DFT results

According to HSE06, low-temperature monoclinic BaBiO<sub>3</sub> (P2<sub>1</sub>/c) (+3% (001) biaxial strain, out-of-plane dimension fixed) has a calculated bandgap energy of 0.7 eV. At the r²SCAN+D3(BJ) level, Zr4Pd5In (P4/mmm) (+2% uniaxial strain along [110]) shows a cell volume per atom of 18 Å3/atom. At the r²SCAN level, IrPtGe2Si2 (R-3m) (+2.4% biaxial strain in the (0001) plane, other dimensions held) (remark: doubtful) shows a strain-induced change in total energy of 19.45 meV per atom. According to PBEsol, Pb<sub>4</sub>SrTe<sub>5</sub> (R-3m) ((0001) in-plane biaxial strain of +0.8%) has an electron band mass of 0.16 mₑ.